With PBEsol, we obtain for orthorhombic PbCd2S2Se (Cmc2_1, #36) a formation energy from the elements of -0.52 eV atom⁻¹.